Simulation summary

Within r²SCAN, Ge diffusion along the Σ7 (321)[-111] symmetric tilt grain boundary in fcc Al (remark: this method missed its lab check) is found to have a migration barrier of the Ge_Al–V_Al complex in the [1̄11] direction of 0.58 eV, a migration barrier of the Ge_Al–V_Al complex in the [14̄5] direction of 0.58 eV, an E_m(Ge_i) along [1̄11], interstitial or interstitialcy of 0.88 eV and an E_m(Ge_i) along [14̄5], interstitial or interstitialcy of 0.88 eV.